Simulation summary

Formula  System  Theory  Remark  Result
fluorinated monoclinic HfO₂(001) (7.6 bridging fluorine atoms per square nanometre), modified by replacement of O with 2 fluorine atoms, 5.7 per square nanometre  recoil ejection of F from the surface, kick along the outward normal to the F atom, which has 3 F-Hf bonds to the surface and lies 2.37 Å below the highest atom, 1.06 nm² cell at 0 K, one trajectory after a recoil of 16.62 eV  r2SCAN molecular dynamics  -  spin moment inside the atomic spheres of the fluorine at 44.93 fs 0.36 μ_B; spin moment inside the atomic spheres of the fluorine at 55.16 fs 0.42 μ_B; spin moment inside the atomic spheres of the fluorine at 67.64 fs 0.43 μ_B
Mo(110), with half a layer of O in threefold hollows (2×1), then modified (added F: 3.6 per nm²)  recoil ejection of F from the surface, kick along the outward normal to the F atom, which has 3 F-Mo bonds to the surface and is outermost, 1.12 nm² cell at 0 K, one trajectory after a recoil of 5.296 eV  r2SCAN molecular dynamics  -  spin moment inside the atomic spheres of the fluorine at 7.57 fs 0.00 μ_B; spin moment inside the atomic spheres of the fluorine at 16.35 fs 0.00 μ_B; spin moment inside the atomic spheres of the fluorine at 25.29 fs 0.00 μ_B; spin moment inside the atomic spheres of the fluorine at 38.72 fs 0.33 μ_B; spin moment inside the atomic spheres of the fluorine at 54.82 fs 0.47 μ_B
fluorinated cubic bixbyite In₂O₃(111) with 3.4 bridging F/nm²  recoil ejection of F from the surface, kick 50° from the outward normal at a random open azimuth to the F atom, which has 2 F-In bonds to the surface and is outermost, 1.78 nm² cell at 0 K, one trajectory after a recoil of 9.617 eV  r2SCAN molecular dynamics  -  spin moment inside the atomic spheres of the fluorine at 8.27 fs 0.00 μ_B; spin moment inside the atomic spheres of the fluorine at 16.97 fs 0.00 μ_B; spin moment inside the atomic spheres of the fluorine at 28.74 fs 0.00 μ_B; spin moment inside the atomic spheres of the fluorine at 41.97 fs 0.36 μ_B; spin moment inside the atomic spheres of the fluorine at 58.73 fs 0.47 μ_B
initially adsorbate-free Al(100) slab with F added at an areal density of 25.1 nm⁻²  recoil ejection of F from the surface, kick along the outward normal to the F atom, which has 2 F-Al bonds to the surface and is outermost, 1.27 nm² cell at 0 K, one trajectory after a recoil of 9.64 eV  r2SCAN molecular dynamics  the fragment may still share charge with the slab where its flight was stopped  spin moment inside the atomic spheres of the fluorine at 5.58 fs 0.00 μ_B; spin moment inside the atomic spheres of the fluorine at 11.89 fs 0.00 μ_B; spin moment inside the atomic spheres of the fluorine at 18.01 fs 0.00 μ_B; spin moment inside the atomic spheres of the fluorine at 26.65 fs 0.00 μ_B; spin moment inside the atomic spheres of the fluorine at 36.89 fs 0.00 μ_B
fluorinated α-Al₂O₃(0001), 15.3 F nm⁻² in bridging sites  recoil ejection of F from the surface, kick 50° from the outward normal at a random open azimuth to the F atom, which has 2 F-Al bonds to the surface and is outermost, 1.37 nm² cell at 0 K, one trajectory after a recoil of 13.18 eV  r2SCAN molecular dynamics  -  spin moment inside the atomic spheres of the fluorine at 67.16 fs 0.39 μ_B